r²SCAN on r²SCAN+rVV10 geometries run on pristine (001) facet of m-HfO2, intact adsorbed acetylacetone (enol), at a coverage of 0.95/nm² (remark: the surface is metastable, as it has a lower form; at best metastable, as a reacted form is lower; a bond of the surface opens) finished: shift of the vacuum level by the adsorbate (relative to the adsorbate-free surface) = -0.53 eV
r²SCAN on r²SCAN+rVV10 geometries run on a-SiO2 (4.1 Si-CH3/nm²), intact adsorbed hexafluoroacetylacetone (enol), at a coverage of 0.69/nm² (remark: one small patch, and a learned potential made the glass; at best metastable, as a reacted form is lower) finished: shift of the vacuum level by the adsorbate (relative to the adsorbate-free surface) = 0.07 eV
r²SCAN on r²SCAN+rVV10 geometries run on bare (0001) surface of α-Al2O3, reacted SiBr4 (split into Br3Si (on Al and O) and Br (on Al)), at a coverage of 0.73/nm² (remark: other products may be lower) finished: shift of the vacuum level by the adsorbate (relative to the adsorbate-free surface) = 0.71 eV
r²SCAN on r²SCAN+rVV10 geometries run on bare Si(100) slab with p(2×2) dimer buckling, reacted EtSH (split into C2H5S (on Si) and H (on Si)), at a coverage of 0.85/nm² (remark: other products may be lower) finished: shift of the vacuum level by the adsorbate (relative to the adsorbate-free surface) = -0.34 eV